Computed values

Ti-Sn compound Ti<sub>5</sub>Sn, (100)-cut slab, roughly 8 angstroms thick by r2SCAN -> work function φ 4.01 eV